{"formula": "tetragonal Mg2SrGe", "sg": "P4/nmm", "xc": "r2SCAN", "unscreened plasma frequency [eV]": 3.01, "v_F,rms [×10⁵ m/s]": 7.97, "ρλ [×10⁻¹⁶ Ω m²]": 43.8, "lowest plasma frequency ω_p [eV]": 0.86, "maximum Drude plasma frequency [eV]": 3.63, "resistivity scaling figure of merit ρλ for the best axis [×10⁻¹⁶ Ω m²]": 30.0}
{"formula": "orthorhombic VTiB", "sg": "Cmcm", "xc": "r2SCAN", "unscreened plasma frequency [eV]": 2.79, "v_F,rms [×10⁵ m/s]": 2.11, "ρλ [×10⁻¹⁶ Ω m²]": 14.9, "lowest plasma frequency ω_p [eV]": 2.46, "maximum Drude plasma frequency [eV]": 3.11, "resistivity scaling figure of merit ρλ for the best axis [×10⁻¹⁶ Ω m²]": 12.4}